crystal, symmetry, system, functional, result
Zn₄MgS₃Te₂, "Imm2, no. 44", uniaxial [100] strain of +2%, GGA-PBEsol, energy relative to the unstrained structure 2.073 meV atom⁻¹; uniaxial stress (tension positive) 1.416 GPa
Al₆Co₄NbTa, "I4/mmm, no. 139", "(100) biaxial strain, ε = +0.5%", PET-OMAD-S (machine-learned potential), energy relative to the unstrained structure 0.600 meV atom⁻¹; average in-plane stress (tensile positive) 1.463 GPa
perovskite LuLaO₃, -, uniaxial [100] strain of -1%, GGA-PBEsol, energy relative to the unstrained structure 0.874 meV atom⁻¹; uniaxial stress (tension positive) -1.940 GPa
SiGe, "P6₃mc, no. 186", "(101̄0) biaxial strain, ε∥ = +1%, ε⊥ = 0", GFN1-xTB (tight binding), energy relative to the unstrained structure 2.521 meV atom⁻¹; average in-plane stress (tensile positive) 1.704 GPa
Cu₂GeS₃, "Imm2, no. 44", uniaxial [001] strain of -1.2%, HSE06 hybrid DFT, energy relative to the unstrained structure 0.476 meV atom⁻¹; uniaxial stress (tension positive) -0.683 GPa
YScIn2N4, C2/m, +1.2% biaxial strain in the (001) plane, r²SCAN+rVV10, energy relative to the unstrained structure 3.620 meV atom⁻¹; average in-plane stress (tensile positive) 3.710 GPa
CdZnHgSe₃, "Cc, no. 9", uniaxial [010] strain of +1%, Stillinger-Weber (force field), energy relative to the unstrained structure 0.539 meV atom⁻¹; uniaxial stress (tension positive) 0.668 GPa
fluorite CeO₂, -, uniaxial [001] strain of +0.75%, r2SCAN meta-GGA, energy relative to the unstrained structure 0.599 meV atom⁻¹; uniaxial stress (tension positive) 2.350 GPa
tetragonal TiSrO₃, -, uniaxial [100] strain of +1%, r2SCAN meta-GGA, energy relative to the unstrained structure 1.033 meV atom⁻¹; uniaxial stress (tension positive) 2.802 GPa
InN, "F4̄3m, no. 216", uniaxial [110] strain of +1%, GGA-PBEsol, energy relative to the unstrained structure 0.601 meV atom⁻¹; uniaxial stress (tension positive) 1.403 GPa
Ni3Sn4, C2/m, +2.4% shear strain between [010] and [100], PET-OMat-S (machine-learned potential), energy relative to the unstrained structure 1.372 meV atom⁻¹; σ_shear 1.012 GPa
PbTe, "P6₃/mmc, no. 194", "(112̄0) biaxial strain, ε = -1.2%", TM, energy relative to the unstrained structure 1.779 meV atom⁻¹; average in-plane stress (tensile positive) -0.666 GPa